DFT results

Q: What does RPA@r²SCAN give for CuAgP2N4 (I-4) (1/1 superlattice)?
A: The formation energy is -0.1 eV per atom.

Q: What does rMS-RPBEl give for Hf4GaGe (P4/mbm) (2/2 superlattice) (remark: doubtful: it includes the strain energy of another functional's geometry)?
A: The formation energy is -0.6 eV per atom.

Task: estimate the PBEsol result for SrNiCuSi (P6_3mc).
Answer: volume 19 Å³ per atom

Q: What does PBEsol give for GeAs (I4mm)?
A: The density of states within about 0.4 eV of the Fermi level is 0.266 states/eV per atom.

Task: estimate the revM11 result for ordered Na0.5Li0.5ScS2 (P3m1) (3/3 superlattice).
Answer: computed band gap 7.9 eV

Task: estimate the PBEsol+DMFT result for NbTaCo3Ir (R3m).
Answer: largest lasting moment of a d shell in the paramagnet 0.417 μB, largest instantaneous moment of a d shell 1.751 μB and mass enhancement of the quasiparticles 1.494

Q: What does PBEsol give for hexagonal FeGe?
A: The formation energy is -0.2 eV per atom.

Q: What does PBEsol+DMFT give for D022 TiAl3 (I4/mmm)?
A: The largest lasting moment of a d shell in the paramagnet is 0.134 μB, the largest instantaneous moment of a d shell is 1.668 μB and the mass enhancement of the quasiparticles is 1.133.

Task: estimate the PBEsol result for K2AlRhSeS3 (Cm) (2 + 2 superlattice).
Answer: formation energy -1.0 eV per atom

Task: estimate the PET-OMAD-S+D3(BJ) (machine-learned potential) result for a sheet of In2SeS (two layers, turned 180°, S over Se).
Answer: binding energy of the two layers 0.305 J/m²

Task: estimate the PET-OMat-S (machine-learned potential) result for rock-salt ScN (Fm-3m).
Answer: longitudinal speed of sound in a polycrystal 9.698 km/s, transverse speed of sound in a polycrystal 5.993 km/s and elastic Debye temperature 871.1 K
When it is measured, the Debye temperature is 721 K.

Task: estimate the PET-OMat-S (machine-learned potential) result for TiTaWCo (F-43m).
Answer: volume 15 Å³ per atom

Task: estimate the PBEsol+DMFT result for WPtPd (Imm2).
Answer: largest lasting moment of a d shell in the paramagnet 0.000 μB, largest instantaneous moment of a d shell 0.817 μB and mass enhancement of the quasiparticles 1.010

Q: What does rSCAN give for IrSnPb (P4/mmm) (2/2 superlattice)?
A: The volume is 23 Å³ per atom.

Task: estimate the HSE06 result for ordered Mo0.5W0.5FePt2 (P4/mmm) (2/2 superlattice) (remark: doubtful: it includes the strain energy of another functional's geometry).
Answer: formation energy -0.4 eV per atom

Task: estimate the MS2 result for ordered PbSbO2I0.5Cl0.5 (Amm2).
Answer: hole mass (harmonic mean over directions) 1.941 m_e

Q: What does r2SCAN give for chalcopyrite MgGeSb2?
A: The volume is 31 Å³ per atom.

Q: What does SevenNet-l3i5 (machine-learned potential) give for Sr2La2CoRh (Amm2) (1/1 superlattice)?
A: The highest zone-centre vibration of the computed cell is 116.8 cm⁻¹.

Q: What does MS1 give for Fe2Pt2NiAuCu2 (P-4m2) (1/1 superlattice)?
A: The formation energy is -0.2 eV per atom.

Q: What does HSE06 give for orthorhombic LaTaO4?
A: The computed band gap is 5.0 eV.

Q: What does PET-MAD-S 1.6 (machine-learned potential) give for ordered In2Te0.5S0.5 (Cm) (1/1 superlattice)?
A: The shear modulus (Hill average) is 15.61 GPa, the Young's modulus (Hill average) is 40.44 GPa, the highest zone-centre vibration of the computed cell is 209.3 cm⁻¹, the Poisson's ratio (Hill average) is 0.295, the longitudinal speed of sound in a polycrystal is 2.965 km/s and the transverse speed of sound in a polycrystal is 1.599 km/s.

Q: What does r2SCAN give for KRbGd2Se2S2 (P2/m) (1 + 1 superlattice) (remark: doubtful: it includes the strain energy of another functional's geometry)?
A: The formation energy is -2.1 eV per atom.

Task: estimate the r2SCAN result for ordered Sc2Zr0.5Ti0.5O (P-6m2) (1/1 superlattice).
Answer: volume 17 Å³ per atom

Task: estimate the r2SCAN result for BaSrAg4Pd2 (Amm2) (1 + 1 superlattice).
Answer: formation energy -0.3 eV per atom

Q: What does HSE06 give for Ta2Pd5Ir5 (P2/m) (1/1 superlattice)?
A: The density of states within about 0.4 eV of the Fermi level is 0.540 states/eV per atom.

Task: estimate the r2SCAN result for InGa3N2As2 (P-4m2).
Answer: density of states within about 0.4 eV of the Fermi level 0.071 states/eV per atom

Q: What does PBEsol give for ordered Hg0.5Cd0.5S0.5Te0.5 (R3m)?
A: The volume is 30 Å³ per atom.

Task: estimate the LDA result for Zn2SeS (P4/mmm) (1 + 1 superlattice).
Answer: volume 17 Å³ per atom

Q: What does v2-sregTM give for ordered Hf0.5Ti0.5Fe4Zn (P-4m2) (1/1 superlattice) (remark: doubtful: differences from other cells or methods may come from unequal k-meshes, smearings or other settings)?
A: The largest spin moment on one atom is 1.689 μB.

Q: What does HSE06 give for Fe6Sc2N (P4/mmm)?
A: The magnetic moment is 1.4 μB per atom.

Task: estimate the r2SCAN result for CdZn2Sb2 (P-3m1).
Answer: density of states within about 0.4 eV of the Fermi level 0.250 states/eV per atom

Task: estimate the HSE06 result for KNaNb2O6 (Pmma) (2 + 2 superlattice).
Answer: density 4.616 g/cm³, mean distance to the nearest neighbour 2.134 Å, lattice constant a 5.598 Å, lattice constant b 3.955 Å, lattice constant c 11.18 Å and mean distance from K to its 12 nearest neighbours 2.811 Å
As measured, K0.5Na0.5NbO3 (alloy, Amm2) has a density of 4.46 g/cm³ (hot-pressed, dense ceramic).